Calculated properties

r²SCAN+rVV10 run on clean MgO(100) surface, N atom (in FN; bonded to F, and to O of the surface) of reacted NF3 (split into FN (on Mg and O) and 2 × F (on Mg)), at a coverage of 0.71/nm² (remark: other products may be lower) finished: d(N–F) = 1.57 angstrom, N–O(surf) bond length = 1.22 angstrom, vertical offset Δz from the highest non-H atom of the pre-adsorption surface = 1.8 angstrom